Computed values

We ran r2SCAN+rVV10 on Ba6RhN2 (C2/m) and found that its magnetisation is 0.017 T and its spin polarisation at Fermi level is 18 %.
When a Mg-on-Y substitution (MgY) in BaY4Si5O17 (No. 11) (4f site at (0.35, 0.66, 0.02)) is calculated with r2SCAN with HSE06 band edges, the unpaired electrons (charge 0) is 1 and the unpaired electrons (charge -1) is 0.00.
When Ge on Cu's site in CuGePS (R3m) (in the growth that favours it most) is calculated with r2SCAN with HSE06 band edges (remark: further charges may be stable), the formation energy with Fermi level in mid gap is 1.94 eV.
We ran hybrid DFT (HSE06) on Sn on Sb's site in wurtzite GaSb (P63mc) and found that its transition level above valence band (0/-1) is 0.02 eV and its transition level below conduction band (0/-1) is 0.72 eV.
We ran DFT (r2SCAN) on a double perovskite LiLa2SbO6(10-1) slab (O-terminated, with O beneath) and found that its filled surface states above valence top is 0.14 eV, its empty surface states below conduction bottom is 0.95 eV and its tensile surface stress averaged over directions is 0.7 N/m.
We ran r2SCAN with HSE06 band edges on an O-on-P substitution (OP) in BaP10 (No. 36) (Wyckoff position 4a (0, 0.19, 0.58)) and found that its zero phonon line (electron capture at charge 0) is 1.09 eV, its relaxation energy (electron capture at charge 0) is 0.22 eV, its mean phonon energy (electron capture at charge 0) is 30 meV, its lower bound on the Huang Rhys factor (electron capture at charge 0) is 7.3, its classical barrier to nonradiative capture (electron capture at charge 0) is 0.85 eV and its emission peak if radiative (electron capture at charge 0) is 0.87 eV.
When the (013) surface of La3Y2Mg3 (Immm) (ending in half a plane of Mg over Mg and Y) is calculated with DFT (r2SCAN), the surface energy is 0.90 J/m2.
When a PbTe2(110) slab (No. 205) (terminated by a half layer of Pb2Te2, with Te beneath, from the bulk band edges) is calculated with r2SCAN+rVV10, the electron affinity is 3.75 eV.
When a Sn3Te4(10-11) slab (No. 166) (Te-terminated, with Sn and Te beneath) is calculated with r2SCAN+rVV10, the surface energy is 0.45 J/m2.
We ran r2SCAN+rVV10 on a random alloy of Cd0.486Mg0.514Te (No. 216) and found that its volume is 34.0 Å³/atom.
We ran r2SCAN+rVV10 with HSE06 band edges on an As-on-Al antisite (AsAl) in In2AlAs3 (No. 119) and found that its transition level above valence band (+2/+1) is 0.10 eV, its transition level below conduction band (+2/+1) is 1.02 eV, its transition level above valence band (+1/0) is 0.52 eV and its transition level below conduction band (+1/0) is 0.60 eV.
We ran r2SCAN+U on the (100) surface of CrTiWO6 (P42nm) (ending in 3 O over CrTiW) and found that its surface energy is 1.38 J/m2.